Calculated properties

| Compound | Space group | Theory | Result |
|---|---|---|---|
| NaSnBr₃ | No. 159 | DFT (r2SCAN) | high-frequency dielectric constant 4.47 |
| CsLa₂CuTeSe₃ | No. 63 | hybrid DFT (HSE06) | calculated Eg^dir 2.08 eV |
| Ag₂Te₃ | No. 5 | r2SCAN+rVV10 | calculated electronic band gap 0.61 eV |
| Ba₈Zr₃O₁₄ | No. 13 | DFT (r2SCAN) | ρ_calc 5.91 g/cm3; E_compound − E_competing phases 35 meV atom⁻¹; cohesive energy Ec 6.17 eV atom⁻¹ |
| SnCN₂ | No. 166 | hybrid DFT (HSE06) | calculated electronic band gap 1.03 eV |
| SrAlSiH | P3m1 | DFT (r2SCAN) | DOS effective mass of electrons mde 1.82 mₑ; smallest principal value of the conduction-band effective mass tensor 0.25 mₑ; m*e along the heaviest axis 1.65 mₑ; interband spacing to the next-higher band at the electron band edge 1.78 eV; DOS effective mass md* for holes 0.95 mₑ; hole effective mass in the lightest direction 0.68 mₑ |
| MgZn | No. 194 | DFT (r2SCAN) | solar absorptance of a flat surface 16 %; localised surface plasmon Q factor (−ε1/ε2) for 300 nm light 3.73; reflectance R at λ = 300 nm 85 %; daylight transmittance at a film thickness of 10 nm 14 %; 300 nm reflectivity contrast between light polarizations 0 points |
| Cs2KGaF6 | Fm-3m | DFT (r2SCAN) | cell volume per atom 18.1 A^3/atom |